When the gas-phase dissociation Hdmamp⁺ → CH3C(CH2)(CH3)OH + NMe2⁺ (parent molecule: 1-dimethylamino-2-methyl-2-propanol) is calculated with ωB97M-V//ωB97X-D3(BJ) (remark: not checked against measurements; a ground state's spin is unsure; the ion is taken intact, though it has a lower isomer), the fragmentation energy at 0 K is 4.76 eV.